Calculated properties

formula	symmetry	case	theory	remark	result
hydroxylated α-Al2O3(0001), with 15.3 bridging OH per nm²	-	C atom (in C12H29N3Ta; bonded to 2 H, N and C; one of 4 alike) of the adsorbed product of the step O-H* + Ta(NtBu)(NEt2)3 → O-Ta(NtBu)(NEt2)2* + HNEt2, coverage 0.73 per nm²	PBEsol ΔSCF on r2SCAN+rVV10 geometries	not checked against measurements; the product may have lower forms	core-level C 1s binding-energy shift (relative to C bonded to 2 H, N and C in gaseous Ta(NtBu)(NEt2)3, a mean over 6 such atoms) -1.58 eV
otherwise clean InN(10-10) surface	-	reaction H2O(g) + CH3* → OH* + CH4(g) (exchange with a surface group; the molecule's H atom bonds to the surface group's C atom, and the rest of the molecule stays on the surface) at a surface In atom, a neighbouring N bears H, 1.61 nm² cell	r2SCAN+rVV10	-	zero-point correction to the activation barrier (from the adsorbed state) -0.14 eV; zero-point correction to the transition-state energy (relative to the separated reactants) -0.04 eV; zero-point correction to the adsorption energy before reaction 0.09 eV; zero-point correction to the reaction energy (from the separated reactants to the separated products) 0.03 eV
Ag	Fm-3m	Sb migration by the vacancy mechanism, on Ag's site, paired with a vacancy of Ag	r2SCAN meta-GGA	not checked against measurements	migration barrier (in all three dimensions) 0.65 eV; top of the highest hop in which the guest moves (above the lowest guest-vacancy pair) 0.53 eV; solute-vacancy binding energy (positive if they attract) 0.21 eV
amorphous In-Zn oxide (In:Zn = 5:1)	-	In atom (bonded to 5 O; 3.58 Å from the defect) at interstitial H (charge +1; as a hydroxyl; nearest metals Zn at 2.4 Å, In at 2.6 Å, In at 2.7 Å, In at 3.0 Å and In at 3.1 Å)	LAK on r2SCAN geometries	such values missed their lab check, which had only other elements; a learned potential made the glass; the sign means little, as η is near 1	quadrupole coupling C_Q of ¹¹⁵In 180 MHz
H/Si(100)-(2×1) with H-Si-Si-H dimers	-	etch step (*Si)2(*SiH)SiH + H2O2(g) → (*Si)(*SiH)SiH(OH) + *Si(OH) (H2O2 breaking the Si-Si back bond; doped with As; As in place of a subsurface Si, two bonds from the site), 1.18 nm² cell	RPBE//r2SCAN+rVV10	not checked against measurements; a state is metallic, and so sensitive to the k-mesh; for very heavy doping, and the dopant's effect is uncertain by about 0.1 eV; other bonds change too	reaction energy (from the separated reactants to the product) -3.16 eV
product complex of the gas-phase ligand exchange Hf(N(CH3)2)4 + Si2H6 → HfH(N(CH3)2)3 + CH3N(CH3)SiH2SiH3	-	singlet	PW6B95-D3(BJ)//ωB97X-D3(BJ)	not checked against measurements	enthalpy at 298 K relative to the separated reactants -10.1 kJ/mol
orthorhombic (Pca2_1) ZrO2(001) ferroelectric capacitor with Ti-terminated TiN(111) electrodes at zero bias	-	8 cation planes thick, rock-salt TiN strained to fit the film, abrupt single-domain model, polarization counted from cubic fluorite, with 1/2 O removed for each outermost cation at its top interface, polarized away from the top interface, planes counted from the interface that the polarization points away from	r2SCAN+rVV10	not checked against measurements	mean cation Bader charge in cation plane 7 2.62 e; mean cation Bader charge in cation plane 8 1.82 e
Si at the Ir(111)/β-Si3N4(0001) coincidence interface	-	one solute atom per 1.60 nm², matched at 25:3 surface cells, rotated by 30°, Si3N4 strained by 3.2% and 3.2%	RPBE	the same calculation in r2SCAN missed its lab check; an idealized interface, with no sites tried inside the Si3N4; the fracture surfaces are metastable	Rice-Wang change in the work of separation per solute atom (negative if embrittling) (solute on the Ir fracture surface) 0.51 eV
amorphous In-Zn oxide (In:Zn = 2:1)	-	O atom (bonded to 4 In; to 3 In and 1 Zn without the defect; 3.45 Å from the defect) at an O vacancy holding one H (charge -1; as H on metal; the missing O was bonded to 2 In and 1 Zn; nearest metals In at 1.4 Å, In at 2.0 Å, Zn at 3.1 Å, Zn at 3.2 Å and In at 3.7 Å)	r2SCAN meta-GGA	such values missed their lab check; a learned potential made the glass; metals trap two of the electrons, and in HSE06 such forms are almost never as stable as charge +1; includes a lasting rearrangement of the glass; the sign means little, as η is near 1	quadrupole coupling C_Q of ¹⁷O -2.24 MHz; field-gradient asymmetry η 0.91
h-BN	P63/mmc	Si on B's site, at the measured lattice, charge 0, spin 1/2, about C3v symmetry, nucleus: N with 2 B at 1.43 Å and 1 Si at 1.69 Å, 1.69 Å from the atom with the most spin, mean of 3 alike	r2SCAN on HSE06 geometries	-	quadrupole coupling eQVzz/h of ¹⁴N -1.33 MHz; net spin on the atom (in its Voronoi cell) 0.065 electrons
reaction H2* → 2 H* on Si-terminated IrSi(011) (axes b < a < c) precovered with 7.6 Si per nm²	-	1.57 nm² cell	RPBE//rev-vdW-DF2	-	activation barrier from the adsorbed reactant 0.45 eV; reverse activation barrier from the separately adsorbed products 1.35 eV; energy of the transition state relative to the gas-phase reactant 0.49 eV
fluorinated monoclinic HfO2(001) with 7.6 bridging F per nm²	-	recoil ejection of Hf from the surface, kick 25° from the outward normal at a random open azimuth to the Hf atom, which has 4 Hf-O and 2 Hf-F bonds to the surface and lies 1.13 Å below the highest atom, 1.06 nm² cell at 0 K	r2SCAN molecular dynamics	not checked against measurements; may be off, as the trajectory didn't conserve energy well; a weaker kick sends it skimming sideways, and might free it in the end; from the kinematics of one elastic head-on hit from behind, so not a sputtering threshold	minimum He ion energy to give the threshold recoil 347 eV; minimum Ne ion energy to give the threshold recoil 81.5 eV; minimum Ar ion energy to give the threshold recoil 49.8 eV; minimum Kr ion energy to give the threshold recoil 34.2 eV; minimum Xe ion energy to give the threshold recoil 30.5 eV; minimum electron energy to give the threshold recoil 1140 keV
amorphous multicomponent oxide with In, Ga and Zn cations in a mole ratio of 1:1:2	-	In atom (with a share of the trapped electrons; neighbours O at 2.12, 2.16, 2.30 and 2.32 Å; nearest metal Ga at 2.66 Å; 1.63 Å from the defect) at an O vacancy holding one H (charge -1; as H on metal; the missing O was bonded to 1 In, 1 Ga and 2 Zn; nearest metals In at 1.6 Å, Ga at 1.6 Å, Zn at 2.5 Å, Ga at 2.9 Å and Zn at 2.9 Å)	LAK on r2SCAN geometries	such values missed their lab check, which had only other elements; a learned potential made the glass; metals trap two of the electrons, and in HSE06 such forms are almost never as stable as charge +1; the sign means little, as η is near 1	quadrupole coupling C_Q of ¹¹⁵In 205 MHz; field-gradient asymmetry η 0.93
reaction Rh(hfac)(CO)2* → Rh(CO)2* + hfac* on Rh(111) precovered with 2.5 I per nm²	-	1.57 nm² cell, hfac: hexafluoroacetylacetonate	harmonic transition-state theory on r2SCAN+rVV10//rev-vdW-DF2	the same calculation in rev-vdW-DF2 missed its lab check on clean surfaces' barriers; a ligand is bound by another atom than usual; the barrier may be too high, as the path starts above the reactants' lowest state; the slab's lower magnetic state isn't used	log10 of the backward rate constant in s⁻¹ (300 °C, per site at unit coverages) 2.4
zinc-blende indium phosphide	-	In_P center, net spin 1 μB at charge -1 and 0 μB at charge -2	DD-r2SCAN	from an extrapolated curve; such barriers missed their lab check, and real ones can be far lower	classical capture barrier from the configuration-coordinate curves (hole capture at charge -2) 2.28 eV
zincite (zinc oxide)	-	S_O–Na_Zn center, charge 0, spin 1/2, about C3v symmetry, nucleus: Zn with 4 O at 1.96 to 1.98 Å, 4.58 Å from the atom with the most spin, mean of 6 alike	r2SCAN on HSE06 geometries	this charge is never the stable one	quadrupole coupling eQVzz/h of ⁶⁷Zn 3.07 MHz; net spin on the atom (in its Voronoi cell) 0.003 electrons
ZrSiO4	I41/amd	N on O's site, charge +2, spin 1/2, about C1 symmetry, nucleus: Zr with 8 O at 2.04 to 2.53 Å, 3.43 Å from the atom with the most spin	PBEsol on HSE06 geometries	a lower, rearranged state exists; the isotropic part lacks core polarization	axial ⁹¹Zr hyperfine coupling b (A∥ = a + 2b) -1.32 MHz
V at the Σ5 (210)/[001] symmetric tilt GB in body-centred cubic Mo	-	one solute atom per 0.89 nm²	r2SCAN meta-GGA	this method missed its lab check	segregation energy from a substitutional site in bulk Mo (negative if bound) (most stable site) -0.02 eV
amorphous In-Zn-O with In:Zn = 1:2	-	O atom (bonded to 1 In and 2 Zn; to 1 In and 3 Zn without the defect; 1.75 Å from the defect) at interstitial H (charge +1; as a hydroxyl; nearest metals Zn at 2.3 Å, Zn at 2.5 Å, Zn at 2.5 Å, In at 2.6 Å and Zn at 2.7 Å)	r2SCAN meta-GGA	not checked against measurements; a learned potential made the glass; without the cell's charged background, about 0.2 eV higher per unit of positive charge; with the core hole its sign may differ	initial-state O 1s binding-energy shift (relative to its element's mean in the defect-free film) -0.34 eV; initial-state O 1s binding-energy shift (relative to the same atom without the defect) 0.19 eV
amorphous InGaZnO4 with an amorphous Al2O3 overlayer	-	Ga atom (bonded to 3 O at 1.80 to 1.82 Å and 1 S at 2.25 Å; bonded to the added S; 1.0 Å into the amorphous InGaZnO4 from the interface) at an O vacancy with added S (charge 0; 1.6 Å into the amorphous InGaZnO4 from the interface) in a stack	HSE06 ΔSCF	atoms' shifts narrowly missed their lab check; one small model of the interface	core-level Ga 2p binding-energy shift (relative to the mean line inside the amorphous InGaZnO4 without the defect) -0.37 eV
an N vacancy with added O near the interface of SiO2 on Si3N4 (model 2)	-	0.0 Å into the amorphous Si3N4 from interface 1	HISS	one site in one model; its rebonding leaves an atom further out short of a bond; not checked against measurements	binding energy (positive if bound) relative to a free O atom (charge +1 before and after) 8.12 eV
gas-phase reaction Cu(dmap)2 + CH3 → Cu(CH3N(CH3)CHCH(CH3)O)(dmap) + CH4	-	dmap: 1-dimethylamino-2-propoxide	transition-state theory with Eckart tunneling on PW6B95-D3(BJ)//ωB97X-D3(BJ)	not checked against measurements	log10 of the rate constant in cm³ molecule⁻¹ s⁻¹ (100 °C, high-pressure limit) -32.4; log10 of the rate constant in cm³ molecule⁻¹ s⁻¹ (200 °C, high-pressure limit) -28.4; log10 of the rate constant in cm³ molecule⁻¹ s⁻¹ (300 °C, high-pressure limit) -25.8; log10 of the rate constant in cm³ molecule⁻¹ s⁻¹ (400 °C, high-pressure limit) -24.0
amorphous In-Ga-Zn oxide (In:Ga:Zn = 3:1:1)	-	In atom (bonded to 6 O; 3.98 Å from the defect) at an O vacancy holding two H (charge +2; as one H on metal and a hydroxyl; the missing O was bonded to 2 In and 1 Ga; nearest metals Ga at 1.7 Å, In at 2.3 Å, In at 2.9 Å, In at 3.3 Å and Zn at 3.4 Å)	r2SCAN meta-GGA	such values missed their lab check, which had only other elements; a learned potential made the glass; includes a lasting rearrangement of the glass	quadrupole coupling C_Q of ¹¹⁵In 177 MHz; field-gradient asymmetry η 0.34
gaseous MnCp2	-	name: bis(cyclopentadienyl)manganese	binary-encounter-Bethe (BEB) theory on G0W0 levels//ωB97X-D3(BJ)	not checked against measurements; a ground state's spin is unsure	total electron-impact ionization cross section at 50 eV 27.8 Å²; total electron-impact ionization cross section at 70 eV 29.3 Å²; total electron-impact ionization cross section at 100 eV 28.6 Å²; total electron-impact ionization cross section at 200 eV 22.9 Å²; total electron-impact ionization cross section at 500 eV 13.7 Å²; total electron-impact ionization cross section at 1000 eV 8.39 Å²